Calculated properties

HISS gives an isolated sheet of MgMn2Cl6 (space group C2/m) (1-layer-thick film) (remark: not the ground state) an ionisation energy of 8.51 eV.